Simulation summary

compound	space group	system	functional	remark	result	expt.
trigonal ordered In₀.₅Ga₀.₅Se	P3m1, #156	sheet, 2 layers	PBE+D3	doubtful	IP 5.84 eV	-
2H-PbI2	P-3m1	sheet, 4 layers	RPBE	-	conduction band minimum below the vacuum level 3.65 eV	-
hexagonal CaCuP	P6₃/mmc, #194	(112̄0) surface plane, 6.0 Å film	DFT-PBEsol	-	avg. NN distance rNN 2.435 Å; slab thickness between the outermost nuclei 4.175 Å; shortest interatomic contact 2.217 Å	-
TiCrN2	P4/mmm	-	DFT-PBE	doubtful: it includes the strain energy of another functional's geometry	formation energy per atom -1.30 eV atom⁻¹	-
trigonal ordered Ta₀.₅Nb₀.₅C	P3m1, #156	Sn_Ta defect, 1 in 9	revPBE	doubtful: it includes the strain energy of another functional's geometry	substitution energy E_sub 3.33 eV	-
cubic BAs	F-43m	(110) surface, 10.1 Å film	DFT-PBE	-	IP 5.05 eV	-
orthorhombic ordered Sc₀.₅Al₀.₂₅In₀.₂₅N	Pmm2, #25	neutral Vac_N defect (site 2 of 4), under -1.6% of biaxial strain in the (001) plane (on the ordered crystal's own axes), 32-atom cell, from the pure elements	DFT-PBEsol	-	energy of formation 2.56 eV	-
tetragonal ordered ZnSe₀.₅S₀.₅	P4̄m2, #115	-	DFT-PBE	-	theoretical E_gap 1.80 eV	-
tetragonal Cu₂O	P4₂/nnm, #134	under +1.2% of biaxial strain in the (001) plane	DFT-PBEsol	-	theoretical widest band gap in the vicinity of the Fermi level 0.529 eV; theoretical ε(lowest unoccupied) − ε(highest occupied) 0.529 eV	unstrained Cu2O (phase not stated): band gap = 2.0 eV (298 K, bulk, approximate value)
rhombohedral HfZrCN	R3m, #160	neutral Vac_Hf defect, 28-atom cell, from the pure elements	DFT (LDA)	doubtful: it includes the strain energy of another functional's geometry	energy of formation 6.53 eV	-
tetragonal BiInH₆	P4/mmm, #123	-	DFT-PBEsol	-	electronic DOS in a window of about ±0.4 eV centered on the Fermi energy 0.109 states/eV per atom	-
tetragonal WSi2	I4/mmm	(101) surface, 14.8 Å film	DFT-PBEsol	-	surface formation energy 2.41 J/m²	-